Crystal & Symmetry & System & measured & Method & E$_{vac}$ − E$_F$ [eV] \\
\hline
hcp Cu(0001) surface & - & film thickness 10.3 Å & Cu (Fm-3m): work function = 4.65 eV (clean metal electrode) & r2SCAN meta-GGA & 4.82 \\
NaPb$_3$(1 1 1) surface & Pm-3m & film thickness 16.8 Å & - & GGA-PBEsol & 3.50 \\
AuCuSn$_2$(10-10) surface & P-3m1 & film thickness 3.7 Å & - & PBE+D3 & 4.31 \\
BaN$_2$(0 1 0) surface & C2/c & film thickness 8.7 Å & - & optB88-vdW & 1.66 \\
ordered Hf$_{0.5}$Zr$_{0.5}$C(11-20) surface & P-6m2 & film thickness 8.3 Å & - & r2SCAN meta-GGA & 3.53 \\
CoNiSi$_2$(1 1 0) surface & P4/mmm & film thickness 5.9 Å & - & GGA-PBE & 4.82 \\
TiMo$_3$CN(1 0 0) surface & Imm2 & film thickness 4.3 Å & - & GGA-PBE & 3.83 \\
In & Im-3m & (111) surface, 9.7 Å film & In (phase not stated): work function = 4.12 eV (polycrystal or average over low-index faces) & r2SCAN meta-GGA & 4.05 \\
ordered Sc$_{0.6}$In$_{0.4}$N(1 0 0) surface & C2/m & film thickness 9.3 Å & - & GGA-PBE & 5.07 \\
ordered In$_{0.5}$Ga$_{0.5}$N(10-10) surface & R-3m & film thickness 3.7 Å & - & GGA-PBE & 5.24 \\
CoFe(0 1 0) surface & Cmmm & film thickness 11.9 Å & - & GGA-PBEsol & 5.02 \\
BaPtSi$_3$(1 0 0) surface & I4mm & film thickness 6.6 Å & - & DFT-LDA & 3.59 \\